Simulation summary

Task: estimate the TPSS result for AlGa2In2Sb3As2 (space group Cm, #8) (remark: doubtful: it includes the strain energy of another functional's geometry).
Answer: energy relative to the composition-weighted average of In2Ga2AlSb5 and In2Ga2AlAs5 in their Cm forms 16.54 meV atom⁻¹